Formula  Space group  Case  Method  Remark  Electron effective mass [m_0]
monoclinic LuScSi2O7  C2  (010) in-plane biaxial strain of +1.6%  DFT-PBE  -  2.52
InGa3Al2As6  P3m1  -  DFT-r2SCAN  -  0.09
orthorhombic ordered Hf0.5Ti0.5O2  Pmc21  (100) in-plane biaxial strain of +1.5%  DFT-r2SCAN  doubtful: two programs disagree under PBEsol  1.59
Zr2S3Se  P3m1  -  vdW-DF-C09  -  0.62